Computed values

DFT (PBE) run on orthorhombic Mn₂AuPd intermetallic (space group Pmmm, orthorhombic) finished: density of states within about 0.4 eV of the Fermi level = 0.489 states/eV per atom, largest spin moment on one atom = 3.712 μB
DFT-LDA run on trigonal InBP₂ (space group P3m1, trigonal) finished: density of states within about 0.4 eV of the Fermi level = 0.375 states/eV per atom
DFT (PBEsol) run on rhombohedral LaRh₃ intermetallic (space group R3̄m, rhombohedral), uniaxial [112̄0] strain of -1% finished: density of states within about 0.4 eV of the Fermi level = 0.936 states/eV per atom, energy relative to the unstrained cell = -0.463 meV/atom, uniaxial stress, positive in tension = -0.824 GPa
DFT (PBE) run on trigonal In₆NP₃Sb₂ (space group P3m1, trigonal), -2.4% [11̄00] uniaxial strain, lateral dimensions fixed (remark: doubtful: the k-mesh, or the interpolation on it, may be too coarse) finished: density of states within about 0.4 eV of the Fermi level = 0.098 states/eV per atom